Calculated properties

Formula & Space group & Functional & Result \\
\hline
TiRu$_{3}$ & Imm2, orthorhombic & PET-OMat-S (machine-learned potential) & heat of formation -0.22 eV per atom \\
WTi$_{2}$S$_{6}$ & P-31m, trigonal & GGA-PBEsol & magnetic moment 0.14 μB/atom \\